Within r2SCAN, orthorhombic sodium perchlorate is found to have a magnetic moment of 0.00 μB per atom. Within rev-vdW-DF2, the Cu-Bi compound CuBi (Pmma, orthorhombic) is found to have a magnetic moment of 0.00 μB per atom. Within r2SCAN, YAcSe<sub>2</sub> (yttrium actinium selenide) (R3m, rhombohedral) is found to have a magnetic moment of 0.00 μB per atom. Within r2SCAN, ThOS (R-3m) is found to have a magnetic moment of 0.00 μB per atom. the Li-Hg-Cd compound LiHgCd<sub>2</sub> (Cmcm, orthorhombic) was studied in r2SCAN, where its magnetic moment equals 0.00 μB per atom. Within r2SCAN, the Ca-Cu compound Ca<sub>2</sub>Cu (Pnma, orthorhombic) is found to have a magnetic moment of 0.00 μB per atom. Within r2SCAN, Li<sub>2</sub>Al<sub>2</sub>SiS<sub>6</sub> (Cc, monoclinic) is found to have a magnetic moment of 0.00 μB per atom. Within r2SCAN, ScReC<sub>2</sub> (scandium rhenium carbide) (P6<sub>3</sub>/mmc, hexagonal) is found to have a magnetic moment of 0.00 μB per atom. Within r2SCAN, the Ti-Nb-Ga compound Ti<sub>2</sub>Nb<sub>3</sub>Ga<sub>3</sub> (I4/m, tetragonal) is found to have a magnetic moment of 0.00 μB per atom. TbCd (Pm-3m) was studied in r2SCAN (remark: 4f moments left out), where its magnetic moment equals 0.00 μB per atom. Within r2SCAN+rVV10, Li<sub>3</sub>LuF<sub>6</sub> (lithium lutetium fluoride) (C2/m, monoclinic) is found to have a magnetic moment of 0.00 μB per atom. α-BiBO was studied in r2SCAN, where its magnetic moment equals 0.00 μB per atom. NaCuH<sub>3</sub> (sodium copper hydride) (Pm-3m, cubic) was studied in r2SCAN, where its magnetic moment equals 0.00 μB per atom. K<sub>2</sub>Zn<sub>2</sub>AlAs<sub>3</sub> (potassium zinc aluminum arsenide) (Pm, monoclinic) was studied in r2SCAN, where its magnetic moment equals 0.00 μB per atom. Within r2SCAN+rVV10, K<sub>2</sub>NiC<sub>2</sub> (potassium nickel carbide) (P-3m1, trigonal) is found to have a magnetic moment of 0.00 μB per atom. Li<sub>2</sub>CdSe<sub>2</sub> (lithium cadmium selenide) (P-4m2, tetragonal) was studied in r2SCAN+rVV10, where its magnetic moment equals 0.00 μB per atom. NaBi<sub>3</sub>S<sub>2</sub> (sodium bismuth sulfide) (P-3m1, trigonal) was studied in r2SCAN, where its magnetic moment equals 0.00 μB per atom. Ba<sub>3</sub>Pb<sub>5</sub>S<sub>8</sub> (barium lead sulfide) (R3m, rhombohedral) was studied in r2SCAN+rVV10, where its magnetic moment equals 0.00 μB per atom. niobium diphosphide (NbP<sub>2</sub>) (C2/m, monoclinic) was studied in r2SCAN+rVV10, where its magnetic moment equals 0.00 μB per atom. Within PBE, SrPtS<sub>2</sub> (strontium platinum sulfide) (C2/m, monoclinic) is found to have a magnetic moment of 0.00 μB per atom. Within r2SCAN, Sc2ZrNbN4 (P4/mmm) is found to have a magnetic moment of 0.00 μB per atom. Within r2SCAN, Ra5Ac (Cmmm) is found to have a magnetic moment of 0.00 μB per atom. Ga<sub>7</sub>Si<sub>2</sub>P<sub>7</sub> (Pmm2, orthorhombic) was studied in r2SCAN, where its magnetic moment equals 0.00 μB per atom. CaScS<sub>2</sub> (calcium scandium sulfide) (R-3m, rhombohedral) was studied in r2SCAN, where its magnetic moment equals 0.00 μB per atom. Ba<sub>2</sub>HfWO<sub>7</sub> (barium hafnium tungsten oxide) (Ama2, orthorhombic) was studied in r2SCAN+rVV10, where its magnetic moment equals 0.00 μB per atom. Within PBE, cubic perovskite CaPdH<sub>3</sub> is found to have a magnetic moment of 0.00 μB per atom. Within r2SCAN, Ca(N<sub>3</sub>)Cl (P2<sub>1</sub>/m, monoclinic) is found to have a magnetic moment of 0.00 μB per atom. Pt7Al (Fm-3m) was studied in r2SCAN, where its magnetic moment equals 0.00 μB per atom. Within r2SCAN, the Th-Hf compound ThHf (Pnma, orthorhombic) is found to have a magnetic moment of 0.00 μB per atom. Within optB86b-vdW, AuTeI (P21/c) is found to have a magnetic moment of 0.00 μB per atom. Na<sub>4</sub>O(NO<sub>2</sub>)<sub>2</sub> (Fmmm, orthorhombic) was studied in r2SCAN+rVV10, where its magnetic moment equals 0.00 μB per atom. Na<sub>2</sub>MgGeO<sub>4</sub> (Pmn2<sub>1</sub>, orthorhombic) was studied in r2SCAN, where its magnetic moment equals 0.00 μB per atom.